According to r2SCAN, the (001) surface of Ag4Cu (space group C2/c) (9.2 Å film) has a density of states within about 0.2 eV of the Fermi level of 0.302 states/eV per atom. At the SCAN+rVV10 level, a (010)-oriented surface of MnFe$_{6}$Al$_{5}$ (space group Cmmm) (6.0 Å film) shows a density of states within about 0.2 eV of the Fermi level of 0.586 states/eV per atom, a spin polarisation near the Fermi level of -36.58 % and a largest spin moment on one atom of 2.403 μB. According to r2SCAN, a (11$\bar{2}$0)-oriented surface of Co$_{2}$AgAl (space group P$\bar{6}$m2) (5.3 Å film) has a density of states within about 0.2 eV of the Fermi level of 0.562 states/eV per atom, a spin polarisation near the Fermi level of -30.67 % and a largest spin moment on one atom of 1.835 μB. According to MS0, a sheet of HfTe (space group P4/nmm) (1 layer) has a density of states within about 0.2 eV of the Fermi level of 0.750 states/eV per atom. According to LDA, a (101)-oriented surface of Ti$_{3}$Ru$_{2}$Pt (space group P4/mmm) (5.9 Å film) has a density of states within about 0.2 eV of the Fermi level of 0.937 states/eV per atom. At the HSE12s level, a (11$\bar{2}$0)-oriented surface of Sc$_{2}$SbTe (space group P6$_{3}$/mmc) (8.2 Å film) shows a density of states within about 0.2 eV of the Fermi level of 0.568 states/eV per atom. At the vdW-DF2 level, the (010) surface of HfCoSi (space group Pnma) (5.7 Å film) shows a density of states within about 0.2 eV of the Fermi level of 0.761 states/eV per atom. At the r2SCAN level, a (110)-oriented surface of Y$_{2}$NiIn (space group P4/mmm) (9.6 Å film) (remark: doubtful) shows a density of states within about 0.2 eV of the Fermi level of 0.589 states/eV per atom. At the PBEsol level, the (110) surface of LaSc2Ni (space group P4/mmm) (11.4 Å film) shows a density of states within about 0.2 eV of the Fermi level of 1.345 states/eV per atom. According to PBEsol, a slab model of the (110) surface of Mn$_{4}$FePtNi$_{4}$ (about 9 Å thick (on the ordered crystal's own axes), with Cr for the outermost Mn) has a density of states within about 0.2 eV of the Fermi level of 0.780 states/eV per atom, a spin polarisation near the Fermi level of -0.86 % and a largest spin moment on one atom of 3.718 μB. At the PBEsol level, the (110) surface of WAu (space group Pm-3m) (9.0 Å film) shows a density of states within about 0.2 eV of the Fermi level of 1.227 states/eV per atom. At the vdW-DF2 level, the (11-20) surface of Ni2CuAl2 (space group P3m1) (4.0 Å film) (remark: doubtful) shows a density of states within about 0.2 eV of the Fermi level of 0.591 states/eV per atom. At the PBEsol level, the (010) surface of Sc4CN (space group C2/m) (4.9 Å film) shows a density of states within about 0.2 eV of the Fermi level of 1.346 states/eV per atom. At the r2SCAN level, the (100) surface of Pd3Se2 (space group Cmcm) (3.6 Å film) shows a density of states within about 0.2 eV of the Fermi level of 0.397 states/eV per atom. According to HSEsol, the (11-20) surface of MgV4GaC2 (space group P-6m2) (7.3 Å film) has a density of states within about 0.2 eV of the Fermi level of 0.476 states/eV per atom. At the HSE06 level, the (101) surface of WMo4Si3 (space group I4/mcm) (8.7 Å film) shows a density of states within about 0.2 eV of the Fermi level of 0.559 states/eV per atom.